First-principles data

formula  space group  experiment  theory  remark  theoretical band gap [eV]
Er3S6Sm  P2_1/m, no. 11  -  hybrid DFT (HSE06)  4f levels left out  1.83
Ca7GeLa16O48Sn8  R3, no. 146  -  hybrid DFT (HSE06)  -  4.20
H6RuSn2  Fm-3m, no. 225  -  hybrid DFT (HSE06)  -  1.01
magnesium sulfide  P4/m, no. 83  -  hybrid DFT (HSE06)  -  2.52
As3InO6  P2_1, no. 4  -  DFT (r2SCAN)  -  3.38
N2PtY2  I4/mmm, no. 139  -  r²SCAN+rVV10  -  0.00
Er2GeI2  R-3m, no. 166  -  hybrid DFT (HSE06)  4f levels left out  0.50
beryllium silicon nitride  P2_12_12_1, no. 19  -  GW (G0W0 from r²SCAN)  -  7.86
CsH2RbSSe  P2_1, no. 4  -  hybrid DFT (HSE06)  -  4.06
Co3GaSc2  P6_3/mmc, no. 194  -  DFT (PBEsol)  -  0.00
Al5Co  I4/mcm, no. 140  -  DFT (r2SCAN)  -  0.00
Zr5Cd4PbB8  P3m1  -  DFT (r2SCAN)  -  0.00
Bi2GeTe4  R-3m, no. 166  band gap = 0.18 eV  r²SCAN+rVV10  -  0.79
MgMnO3 ilmenite  -  -  hybrid DFT (HSE06)  -  4.29
AlOCl  Pmmn  -  hybrid DFT (HSE06)  -  7.42
AgBi2O4  P4/ncc, no. 130  -  hybrid DFT (HSE06)  -  1.78